DFT results

A neutral Mg vacancy in Mg8SiGe3 [Pm-3m] (24-atom cell, from the pure elements) was studied in PBE (remark: doubtful), where its formation energy equals 1.59 eV.
A neutral Cl vacancy (6-fold site) in Cl₈Li₆Mg Suzuki phase (30-atom cell, from the pure elements) was studied in PBEsol, where its formation energy equals 4.63 eV.
A neutral Ge vacancy (site 1 of 2) in R8 Ge [R-3] (32-atom cell, from the pure elements) was studied in LDA (remark: doubtful: it includes the strain energy of another functional's geometry), where its formation energy equals 1.71 eV.
Neutral S on the Se site (site 2 of 2) in S₅Se₃Sn₄ [Cm] (24-atom cell, from the pure elements) was studied in PBEsol, where its formation energy equals -0.15 eV.
Neutral Se on the S site in a sheet of SSeW (under -1% of biaxial strain in its plane, 36-atom cell, from the pure elements) was studied in PBE, where its formation energy equals 0.38 eV.
The neutral H interstitial in S₃SeW₂ [P3m1] (24-atom cell, from the pure elements) was studied in PET-OMat-S+D3(BJ) (machine-learned potential), where its formation energy equals 0.56 eV.
Within PET-OMat-S (machine-learned potential), a neutral Ta vacancy in Li₂NbO₆Ta [R3] (40-atom cell, from the pure elements) is found to have a formation energy of 17.29 eV.
A neutral C interstitial in GeSi4C [P3m1] (24-atom cell, from the pure elements) was studied in revPBE (remark: doubtful: it includes the strain energy of another functional's geometry), where its formation energy equals 2.69 eV.